Task: estimate the HSE06 result for a substitutional oxygen impurity at the fluorine site (O_F) in Cs4F3H (space group Pm-3m, cubic) (1 in every 12 substituted).
Answer: calculated widest gap near the Fermi level 2.579 eV, calculated gap between filled and empty levels 1.288 eV, net spin moment of the cell 1 μB and largest spin moment on one atom 0.957 μB

Task: estimate the v2-sregTM result for CuFe2Zr3 (space group P4/mmm, tetragonal).
Answer: calculated band gap 0.0 eV